Computed values

Compound; System; Functional; Remark; Result
H2* + Cl* → HCl* + H* step on the Si-terminated (110) facet of Mo5Si3; -; rev-vdW-DF2; -; "d(H–H) at the saddle point for the bond being cleaved 1.12 Å; length of the forming H-Cl bond in the transition state 1.49 Å; TS imaginary mode frequency with a frozen slab (absolute value) 627 cm-1; q_ads(TS), net Bader charge -0.64 e; ΔE_ZPE‡ for the forward reaction 0.00 eV"
reaction H2* → 2 H* on Al-terminated RuAl(100) precovered with 20.5 H per nm²; surface cell area 1.07 nm²; rev-vdW-DF2; -; "d(H–H) at the saddle point for the bond being cleaved 1.09 Å; TS imaginary mode frequency with a frozen slab (absolute value) 1273 cm-1; q_ads(TS), net Bader charge -0.67 e; ΔE_ZPE‡ for the forward reaction -0.12 eV"
reaction H2* → 2 H* on Al/Co-terminated CoAl(110) precovered with 3.3 N(CH3)2 per nm²; surface cell area 0.91 nm²; rev-vdW-DF2; the saddle is mainly another motion than the bond's breaking; "d(H–H) at the saddle point for the bond being cleaved 0.77 Å; TS imaginary mode frequency with a frozen slab (absolute value) 398 cm-1; q_ads(TS), net Bader charge -0.05 e; ΔE_ZPE‡ for the forward reaction -0.01 eV"